DFT results

Q: What does rev-vdW-DF2 give for an adlayer of Al(CH3) on Rh(211) (1.07 nm² cell) (remark: not checked against measurements; at best metastable in rev-vdW-DF2; a forced packing, past saturation)?
A: The adsorbate formation energy averaged over the layer, 12.2 nm⁻², with chemical potentials set by Al(s), CH4(g) and H2(g) is -0.90 eV.

Q: What does rev-vdW-DF2 give for atomic aluminum overlayer on the copper (111) surface (surface cell area 0.9 nm²) (remark: not checked against measurements; lies above a mixture of thinner and denser layers in rev-vdW-DF2)?
A: The mean energy of formation per adsorbate from Al(s) at 4.4 per nm² is -0.08 eV, the mean energy of formation per adsorbate from Al(s) at 6.7 per nm² is -0.22 eV, the mean energy of formation per adsorbate from Al(s) at 8.9 per nm² is -0.25 eV and the mean energy of formation per adsorbate from Al(s) at 11.1 per nm² is -0.34 eV.